crystal & symmetry & system & method & remark & e²qQ/h for ¹⁷O [MHz] & Voronoi atomic spin population ρ [electrons] \\
\hline
low quartz (SiO$_2$) & - & $\mathrm{Pt_{Si}}$ defect, charge +1, spin 1/2, about C2 symmetry, nucleus: O with 1 Si at 1.68 Å and 1 Pt at 1.83 Å, 1.83 Å from the atom with the most spin, mean of 2 alike & r²SCAN on HSE06 geometries & the ground state is unsure & -6.80 & 0.065 \\
monoclinic HfO$_2$ & P2$_1$/c, No. 14 & $\mathrm{Ni_{i}}$ defect, charge -1, spin 1/2, about C1 symmetry, nucleus: O with 4 Hf at 2.10 to 2.26 Å and 1 Ni at 2.14 Å, 2.14 Å from the atom with the most spin & r²SCAN on HSE06 geometries & this charge is never the stable one & 1.56 & 0.074 \\
α-Al$_2$O$_3$ & R-3c, No. 167 & $\mathrm{Ge_{Al}}$-$\mathrm{H_{i}}$ complex, charge -1, spin 1/2, about C3 symmetry, nucleus: O with 3 Al at 1.80 to 1.90 Å, 2.46 Å from the atom with the most spin, mean of 3 alike & r²SCAN on HSE06 geometries & - & 2.30 & 0.070 \\